According to optPBE-vdW, Ga₂AlAs₃ (#36) has an average electron effective mass of 0.04 mₑ.
According to GGA-PBEsol, Ag₃AsS₄ (#121) (remark: doubtful: the gap is so narrow that the bands may be inverted) has an average electron effective mass of 0.06 mₑ.